Ruddlesden-Popper MnO4Sr2 by WC (remark: not the ground state; doubtful: it includes the strain energy of another functional's geometry) → ΔE_f -2.79 eV/atom
Al2Co2TiW [Imm2, orthorhombic] by PBE → DOS near E_F (about ±0.2 eV) 1.263 states/eV per atom
S4SnZr [P2/m, monoclinic] by SCAN (remark: doubtful: it includes the strain energy of another functional's geometry) → ΔE_f -1.06 eV/atom
trigonal tellurium [P3121, trigonal], (11-20) plane strained biaxially by +1.5% by PET-MAD-S 1.6+D3(BJ) (machine-learned potential) → lowest zone-center optical phonon frequency (negative if imaginary) 82.91 cm⁻¹
TiMg [Pm-3m] by MACE-MPA-0 (machine-learned potential) → V/N 19.2 Å3/atom
Ca2F6Sr [I4/mmm, tetragonal], (001) plane strained biaxially by +1% by PBE → strain perpendicular to the (001) plane -0.545 %
ordered Zr0.25Ti0.75Si [Pmm2, orthorhombic] by MS2 → DOS near E_F (about ±0.2 eV) 0.431 states/eV per atom
Al3GaIn2N6 [P31m, trigonal] by PBEsol → hole effective mass (harmonic mean over directions) 0.456 m₀
Al3Ga2InP6 [Pm, monoclinic], (010) biaxial strain, ε_∥ = +1.5%, ε_⊥ = 0 by PBEsol → hole effective mass (harmonic mean over directions) 0.296 m₀, strain energy E_s 5.551 meV per atom, mean in-plane stress (negative in compression) 2.817 GPa
Bi4IO4P [C2/m, monoclinic] by PBEsol → shortest O–neighbor distance in the first coordination shell 2.215 Å, maximum first-shell bond length around oxygen 2.415 Å
Sb3ScSe4Te2 [R3m, rhombohedral], (0001) plane strained biaxially by +0.5% by LDA → strain energy E_s 0.393 meV per atom, mean in-plane stress (negative in compression) 0.470 GPa
MgSe3Zn2 [Imm2, orthorhombic], +4.5% [001] uniaxial strain by r²SCAN → maximum first-shell bond length around selenium 2.583 Å, average lateral strain -1.657 %